Relaxed structures from a DFT study of Si on C's site at the 90° Shockley partial in C (Fd-3m)

They can include metastable forms and reference structures, such as a clean host or a free molecule. Learned potentials proposed many of the starting structures, and made any amorphous part.

The defect in the dipole's cell (C575Si, charge -2), relaxed in r2SCAN:
576
Lattice="12.3639 -12.4029 0.0097 13.8274 12.4029 -0.0127 0 0 10.0687" pbc="T T T"
C 12.924 -10.568 0.024
C 14.334 -10.034 0.021
C 9.902 -8.531 0.014
C 14.276 -8.49 0.014
C 11.356 -7.996 0.014
C 15.7 -7.957 0.008
C 6.914 -6.464 0.009
C 11.336 -6.442 0.01
C 15.69 -6.43 0.004
C 12.798 -5.924 0.008
C 12.821 -4.378 0.006
C 14.289 -3.868 0.003
C 18.602 -3.92 0.007
C 5.4 -3.847 0.003
C 9.896 -3.844 0.005
C 18.65 -2.394 0.02
C 22.848 -2.444 0.012
C 9.96 -2.289 0.007
C 14.36 -2.326 0.001
C 2.362 -1.813 0.021
C 11.479 -1.79 0.005
C 24.106 -0.293 0.021
C 2.2 -0.244 0.043
C 11.628 -0.245 0.015
C 0.719 0.264 0.033
C 4.979 0.319 0.048
C 13.112 0.261 0.003
C 22.346 1.739 0.012
C 13.25 1.806 0.004
C 4.832 1.894 0.007
C 8.996 1.928 0.015
C 14.738 2.317 0
C 19.216 2.273 0.015
C 23.794 2.318 0.009
C 10.429 2.375 0.004
C 19.241 3.836 0.015
C 10.485 3.899 0.001
C 14.811 3.862 0.001
C 20.745 4.349 0.003
C 11.933 4.392 0.001
C 16.295 4.372 0
C 11.957 5.921 0.002
C 16.314 5.927 0
C 9.082 6.435 -0.002
C 13.401 6.439 0.001
C 17.784 6.449 0
C 9.082 7.944 0.007
C 13.386 7.979 0.002
C 17.766 8.013 -0.003
C 10.514 8.449 0.002
C 14.823 8.506 0.002
C 14.761 10.052 0.006
C 11.87 10.534 0.007
C 20.09 -1.945 0.104
C 8.774 0.446 0.172
C 20.407 -0.474 0.508
C 7.272 0.458 0.842
C 21.894 -0.463 1.138
C 6.945 1.944 1.137
C 17.842 -6.438 1.248
C 7.661 -3.814 1.233
C 7.674 -2.233 1.203
C 9.264 -1.741 1.249
C 18.056 -0.315 1.23
C 15.269 0.245 1.25
C 8.326 2.474 1.245
C 5.48 4.46 1.227
C 10.744 -10.593 1.279
C 12.17 -10.053 1.279
C 12.103 -8.507 1.273
C 16.423 -8.468 1.26
C 9.139 -8.033 1.27
C 13.54 -7.981 1.271
C 9.124 -6.454 1.265
C 13.523 -6.439 1.267
C 19.285 -5.958 1.256
C 6.175 -5.936 1.268
C 10.599 -5.929 1.268
C 14.97 -5.923 1.263
C 19.294 -4.461 1.264
C 10.617 -4.367 1.266
C 14.993 -4.389 1.261
C 6.168 -4.346 1.259
C 20.73 -3.985 1.296
C 12.103 -3.861 1.266
C 16.445 -3.89 1.257
C 20.731 -2.499 1.325
C 16.504 -2.353 1.254
C 3.13 -2.319 1.279
C 12.172 -2.314 1.266
C 22.127 -1.963 1.269
C 17.949 -1.878 1.257
C 4.59 -1.759 1.285
C 13.662 -1.806 1.261
C 13.787 -0.26 1.261
C 4.436 -0.197 1.347
C 9.515 -0.191 1.311
C 24.754 0.24 1.275
C 2.892 0.294 1.312
C 10.972 0.281 1.282
C 19.875 1.702 1.308
C 11.1 1.829 1.267
C 15.433 1.791 1.258
C 2.711 1.857 1.273
C 21.521 2.204 1.267
C 12.563 2.328 1.264
C 16.957 2.291 1.258
C 4.098 2.405 1.261
C 17.018 3.847 1.261
C 21.483 3.811 1.259
C 12.634 3.87 1.261
C 8.346 3.959 1.252
C 9.785 4.422 1.256
C 14.099 4.381 1.26
C 18.514 4.359 1.269
C 9.801 5.932 1.259
C 14.124 5.925 1.26
C 18.525 5.934 1.262
C 11.24 6.434 1.262
C 15.583 6.445 1.259
C 11.229 7.957 1.264
C 15.565 7.997 1.26
C 12.653 8.488 1.263
C 17.019 8.531 1.259
C 12.597 10.029 1.264
C 14.007 10.566 1.266
C 13.861 12.138 1.273
C 19.507 0.149 1.443
C 7.37 -0.159 2.317
C 6.204 2.47 2.434
C 12.919 -10.569 2.54
C 14.332 -10.035 2.539
C 9.898 -8.534 2.529
C 14.273 -8.494 2.53
C 11.354 -7.999 2.529
C 15.697 -7.967 2.524
C 6.914 -6.466 2.525
C 11.335 -6.445 2.526
C 15.685 -6.441 2.521
C 8.388 -5.927 2.52
C 12.795 -5.927 2.525
C 17.121 -5.938 2.512
C 12.819 -4.381 2.523
C 17.136 -4.428 2.515
C 8.394 -4.341 2.511
C 18.574 -3.965 2.513
C 14.284 -3.872 2.52
C 5.432 -3.816 2.523
C 9.89 -3.838 2.525
C 18.59 -2.479 2.517
C 22.826 -2.412 2.536
C 9.944 -2.279 2.53
C 14.353 -2.33 2.518
C 5.391 -2.219 2.516
C 2.352 -1.814 2.535
C 11.472 -1.787 2.531
C 15.815 -1.832 2.513
C 7.021 -1.698 2.451
C 15.932 -0.28 2.506
C 24.038 -0.295 2.505
C 2.188 -0.245 2.549
C 11.619 -0.244 2.547
C 17.385 0.186 2.479
C 22.512 0.186 2.48
C 0.707 0.264 2.538
C 13.111 0.261 2.533
C 17.642 1.742 2.531
C 22.333 1.749 2.507
C 13.251 1.806 2.523
C 4.807 1.943 2.526
C 8.965 1.877 2.514
C 14.738 2.316 2.519
C 23.789 2.314 2.516
C 10.415 2.351 2.522
C 19.249 3.822 2.537
C 10.477 3.886 2.517
C 14.812 3.862 2.518
C 6.2 3.966 2.469
C 20.747 4.345 2.52
C 11.929 4.386 2.519
C 16.296 4.373 2.517
C 7.631 4.452 2.503
C 7.639 5.949 2.511
C 11.953 5.919 2.519
C 16.316 5.931 2.517
C 9.085 6.427 2.52
C 13.399 6.438 2.519
C 17.791 6.459 2.517
C 9.082 7.928 2.53
C 13.382 7.98 2.52
C 17.776 8.031 2.515
C 10.503 8.461 2.526
C 14.819 8.506 2.519
C 14.754 10.052 2.521
C 11.851 10.543 2.519
C 19.974 -1.955 2.59
C 8.822 0.317 2.552
C 19.234 2.243 2.556
C 5.029 0.446 2.7
C 19.632 -0.45 2.808
C 6.519 0.454 3.376
C 18.142 -0.448 3.619
C 6.848 1.933 3.669
C 5.481 4.455 3.748
C 10.725 -10.596 3.796
C 12.161 -10.059 3.795
C 12.098 -8.511 3.79
C 16.42 -8.464 3.787
C 9.149 -8.017 3.787
C 13.537 -7.985 3.788
C 9.131 -6.448 3.782
C 13.52 -6.443 3.785
C 17.841 -6.44 3.768
C 19.283 -5.954 3.777
C 6.175 -5.939 3.783
C 10.602 -5.925 3.784
C 14.965 -5.928 3.781
C 19.288 -4.454 3.781
C 6.168 -4.35 3.778
C 10.62 -4.367 3.782
C 14.988 -4.396 3.779
C 20.725 -3.97 3.789
C 12.105 -3.861 3.783
C 16.434 -3.904 3.775
C 7.657 -3.816 3.769
C 20.704 -2.466 3.8
C 16.489 -2.376 3.772
C 3.119 -2.327 3.784
C 12.177 -2.315 3.784
C 7.667 -2.23 3.752
C 17.924 -1.935 3.756
C 22.078 -1.891 3.784
C 4.558 -1.76 3.781
C 13.666 -1.807 3.781
C 9.225 -1.742 3.809
C 13.799 -0.26 3.784
C 21.915 -0.32 3.766
C 4.287 -0.19 3.843
C 15.28 0.245 3.773
C 20.444 0.165 3.832
C 24.702 0.242 3.786
C 2.842 0.288 3.812
C 10.924 0.287 3.819
C 20.103 1.723 3.803
C 11.091 1.829 3.787
C 15.434 1.791 3.777
C 2.705 1.86 3.79
C 12.562 2.326 3.781
C 16.949 2.29 3.773
C 21.566 2.279 3.785
C 4.097 2.42 3.787
C 8.29 2.393 3.756
C 17.017 3.847 3.775
C 21.514 3.84 3.778
C 8.328 3.921 3.763
C 12.634 3.869 3.778
C 9.776 4.401 3.772
C 14.099 4.379 3.777
C 18.516 4.358 3.779
C 9.797 5.915 3.774
C 14.123 5.924 3.776
C 18.525 5.933 3.775
C 11.237 6.429 3.776
C 15.582 6.443 3.775
C 11.225 7.957 3.778
C 15.563 7.994 3.775
C 12.649 8.492 3.777
C 17.015 8.528 3.773
C 12.59 10.037 3.779
C 14.002 10.568 3.78
C 13.846 12.136 3.782
C 9.37 -0.196 3.857
C 6.428 -0.177 4.831
C 14.273 -8.493 5.048
C 11.354 -7.998 5.049
C 15.696 -7.961 5.043
C 6.916 -6.465 5.043
C 11.335 -6.443 5.045
C 15.685 -6.437 5.04
C 8.391 -5.93 5.037
C 12.796 -5.925 5.044
C 17.123 -5.933 5.031
C 8.4 -4.35 5.027
C 12.82 -4.379 5.042
C 17.141 -4.419 5.034
C 14.288 -3.87 5.04
C 18.578 -3.944 5.039
C 5.4 -3.846 5.037
C 9.897 -3.844 5.04
C 18.616 -2.439 5.032
C 22.823 -2.408 5.042
C 5.342 -2.291 5.029
C 9.961 -2.289 5.043
C 14.36 -2.326 5.039
C 20.037 -1.949 5.039
C 11.48 -1.79 5.042
C 15.832 -1.827 5.031
C 6.796 -1.724 4.962
C 20.028 -0.493 5.013
C 15.989 -0.28 5.009
C 17.511 0.197 4.976
C 13.119 0.26 5.042
C 17.676 1.743 5.004
C 13.253 1.805 5.04
C 4.831 1.894 5.042
C 19.249 2.242 5.023
C 14.741 2.314 5.036
C 23.788 2.315 5.047
C 10.43 2.374 5.039
C 6.205 2.451 4.966
C 19.256 3.822 5.026
C 10.485 3.897 5.035
C 14.813 3.86 5.035
C 6.196 3.956 4.998
C 20.749 4.346 5.034
C 7.63 4.443 5.018
C 11.932 4.392 5.035
C 16.296 4.369 5.033
C 7.638 5.945 5.023
C 11.956 5.922 5.034
C 16.315 5.926 5.033
C 9.085 6.423 5.027
C 13.4 6.44 5.034
C 17.784 6.452 5.032
C 9.082 7.923 5.027
C 13.384 7.981 5.035
C 17.765 8.014 5.03
C 10.501 8.462 5.029
C 14.821 8.507 5.035
C 14.757 10.053 5.037
C 11.848 10.544 5.036
C 12.918 -10.57 5.056
C 14.33 -10.037 5.055
C 9.899 -8.533 5.05
C 2.36 -1.812 5.053
C 24.035 -0.292 5.061
C 2.195 -0.245 5.072
C 11.631 -0.245 5.053
C 22.519 0.185 5.079
C 0.707 0.264 5.059
C 4.98 0.318 5.082
C 22.335 1.748 5.058
C 8.996 1.928 5.05
C 8.775 0.446 5.208
C 7.272 0.458 5.877
C 7.674 -2.233 6.238
C 19.583 0.143 6.193
C 6.945 1.944 6.172
C 10.742 -10.593 6.314
C 12.168 -10.053 6.313
C 12.103 -8.506 6.308
C 16.423 -8.467 6.295
C 9.14 -8.033 6.307
C 13.54 -7.981 6.306
C 9.125 -6.454 6.3
C 13.525 -6.438 6.302
C 17.842 -6.437 6.284
C 19.284 -5.954 6.293
C 6.176 -5.936 6.3
C 10.6 -5.928 6.303
C 14.972 -5.92 6.299
C 19.295 -4.456 6.294
C 10.618 -4.367 6.301
C 14.998 -4.385 6.298
C 6.168 -4.346 6.292
C 20.737 -3.998 6.292
C 12.105 -3.86 6.302
C 16.451 -3.884 6.294
C 7.661 -3.814 6.267
C 20.748 -2.533 6.283
C 3.129 -2.318 6.311
C 12.176 -2.313 6.303
C 16.52 -2.344 6.293
C 22.127 -1.962 6.317
C 17.972 -1.863 6.284
C 4.589 -1.759 6.319
C 13.67 -1.805 6.3
C 9.264 -1.741 6.284
C 13.805 -0.261 6.298
C 18.114 -0.305 6.276
C 9.516 -0.191 6.345
C 15.308 0.246 6.287
C 24.747 0.241 6.302
C 2.891 0.294 6.343
C 10.973 0.281 6.317
C 19.901 1.696 6.283
C 11.101 1.83 6.302
C 15.447 1.788 6.29
C 2.71 1.857 6.306
C 21.521 2.201 6.302
C 12.565 2.328 6.298
C 16.971 2.283 6.285
C 4.098 2.405 6.295
C 8.325 2.475 6.28
C 17.024 3.843 6.287
C 21.486 3.81 6.298
C 12.635 3.87 6.295
C 8.345 3.959 6.288
C 9.785 4.422 6.291
C 14.1 4.38 6.293
C 18.518 4.358 6.287
C 5.48 4.461 6.263
C 9.802 5.931 6.292
C 14.124 5.925 6.293
C 18.526 5.933 6.287
C 11.239 6.435 6.291
C 15.584 6.445 6.292
C 11.229 7.958 6.291
C 15.565 7.997 6.293
C 12.652 8.49 6.292
C 17.019 8.531 6.292
C 12.595 10.031 6.293
C 14.005 10.567 6.293
C 13.857 12.138 6.294
C 21.89 -0.467 6.447
C 4.436 -0.197 6.38
C 20.395 -0.492 7.195
C 7.37 -0.158 7.351
C 17.133 -5.923 7.547
C 8.395 -4.34 7.545
C 18.602 -3.918 7.549
C 18.655 -2.393 7.539
C 5.39 -2.219 7.55
C 20.097 -1.956 7.495
C 7.02 -1.698 7.485
C 8.965 1.877 7.549
C 6.204 2.472 7.468
C 19.244 3.834 7.545
C 14.815 3.862 7.55
C 6.201 3.968 7.503
C 16.299 4.371 7.548
C 7.632 4.455 7.538
C 16.318 5.93 7.549
C 7.64 5.955 7.546
C 17.792 6.456 7.548
C 17.776 8.03 7.548
C 12.923 -10.568 7.572
C 14.334 -10.032 7.572
C 9.902 -8.532 7.566
C 14.276 -8.49 7.564
C 11.356 -7.996 7.565
C 15.701 -7.962 7.558
C 6.915 -6.464 7.558
C 11.337 -6.442 7.561
C 15.692 -6.432 7.556
C 8.388 -5.925 7.554
C 12.799 -5.924 7.56
C 12.823 -4.378 7.559
C 17.156 -4.402 7.55
C 14.293 -3.866 7.556
C 5.432 -3.817 7.557
C 9.891 -3.837 7.56
C 22.85 -2.442 7.569
C 9.944 -2.279 7.564
C 14.367 -2.324 7.556
C 2.353 -1.815 7.566
C 11.473 -1.786 7.566
C 15.843 -1.82 7.553
C 15.981 -0.273 7.553
C 24.104 -0.291 7.562
C 2.19 -0.244 7.578
C 11.623 -0.243 7.58
C 17.484 0.208 7.556
C 22.647 0.16 7.594
C 0.714 0.264 7.566
C 8.822 0.317 7.586
C 13.119 0.262 7.565
C 22.346 1.736 7.56
C 13.255 1.806 7.556
C 17.666 1.758 7.56
C 4.807 1.944 7.561
C 14.744 2.315 7.55
C 19.223 2.271 7.556
C 23.793 2.317 7.557
C 10.415 2.352 7.556
C 10.477 3.888 7.552
C 20.747 4.349 7.551
C 11.929 4.386 7.552
C 11.954 5.919 7.551
C 9.085 6.434 7.554
C 13.4 6.437 7.551
C 9.086 7.937 7.555
C 13.384 7.978 7.551
C 10.515 8.449 7.556
C 14.82 8.505 7.551
C 14.755 10.052 7.552
C 11.87 10.536 7.554
C 5.029 0.447 7.733
C 6.519 0.454 8.41
C 6.848 1.933 8.703
C 10.744 -10.594 8.832
C 12.17 -10.053 8.831
C 12.103 -8.506 8.825
C 16.423 -8.46 8.821
C 9.15 -8.013 8.822
C 13.541 -7.98 8.823
C 9.132 -6.446 8.816
C 13.525 -6.437 8.819
C 17.847 -6.43 8.802
C 6.174 -5.939 8.816
C 10.603 -5.923 8.818
C 14.973 -5.92 8.815
C 19.289 -5.939 8.81
C 6.168 -4.35 8.812
C 10.621 -4.366 8.816
C 15 -4.385 8.813
C 19.301 -4.43 8.815
C 12.106 -3.859 8.816
C 16.455 -3.883 8.81
C 20.734 -3.946 8.826
C 7.656 -3.815 8.803
C 16.528 -2.353 8.809
C 20.753 -2.435 8.831
C 3.12 -2.328 8.818
C 12.179 -2.314 8.817
C 7.666 -2.23 8.785
C 17.989 -1.866 8.811
C 22.152 -1.925 8.827
C 4.558 -1.761 8.815
C 13.67 -1.804 8.813
C 9.225 -1.741 8.843
C 18.165 -0.362 8.809
C 22.075 -0.393 8.835
C 13.802 -0.259 8.815
C 15.288 0.248 8.806
C 24.771 0.239 8.825
C 2.842 0.289 8.846
C 11.091 1.83 8.82
C 15.437 1.794 8.81
C 2.707 1.861 8.824
C 20.017 1.853 8.825
C 12.562 2.327 8.813
C 16.951 2.298 8.808
C 21.554 2.278 8.819
C 4.099 2.422 8.821
C 8.29 2.394 8.79
C 21.517 3.844 8.813
C 8.328 3.922 8.797
C 12.634 3.869 8.811
C 17.016 3.85 8.809
C 9.775 4.405 8.808
C 14.1 4.379 8.81
C 18.512 4.359 8.811
C 5.485 4.46 8.782
C 9.796 5.923 8.81
C 14.124 5.924 8.81
C 18.525 5.932 8.808
C 11.239 6.426 8.811
C 15.583 6.443 8.809
C 11.232 7.946 8.812
C 15.564 7.994 8.809
C 12.655 8.485 8.812
C 17.015 8.526 8.807
C 12.603 10.028 8.814
C 14.013 10.566 8.815
C 13.876 12.139 8.819
C 4.287 -0.19 8.877
C 9.369 -0.195 8.891
Si 20.192 0.075 8.864
C 10.923 0.287 8.851
C 6.427 -0.177 9.865
C 6.796 -1.724 9.997
C 17.465 0.206 10.034
C 6.206 2.452 10
C 6.197 3.958 10.031
C 8.39 -5.929 10.071
C 17.132 -5.923 10.064
C 8.399 -4.35 10.061
C 17.155 -4.402 10.068
C 5.342 -2.291 10.063
C 15.832 -1.823 10.063
C 15.962 -0.274 10.058
C 22.649 0.159 10.064
C 17.657 1.76 10.056
C 7.631 4.446 10.051
C 7.639 5.949 10.056
